DFT results

Within HSEsol, a Bi2SnMg(110) slab in No. 122 (7.1 Å thick film) is found to have an ionization potential of 4.76 eV.
an ordered Cd0.5Zn0.5S(110) slab in No. 26 (6.8 Å thick film) was studied in HISS, where its ionization potential equals 6.94 eV.
Within r2SCAN, an ordered Ga0.5Al0.5P(11-20) slab in No. 166 (9.6 Å thick film) is found to have an ionization potential of 5.34 eV.
an ordered In0.2Ga0.8P(11-20) slab in No. 160 (7.8 Å thick film) was studied in r2SCAN, where its ionization potential equals 5.58 eV.
A film, in (010) orientation, of NiRb2S2 (ca. 11 Å thick, in the ordered crystal's own setting, outermost S sites occupied by O) was studied in HSE12, where its ionization potential equals 3.10 eV.
a Ga2Cs2As2O(110) slab in No. 12 (7.6 Å thick film) was studied in PBEsol, where its ionization potential equals 3.11 eV.
Within HSE06, the (010) surface of IrAsTe in Pca21 (18.5 Å film) is found to have an ionization potential of 5.31 eV.
Within PBEsol, a ZnCu2I4(101) slab in No. 121 (21.3 Å thick film) is found to have an ionization potential of 5.20 eV.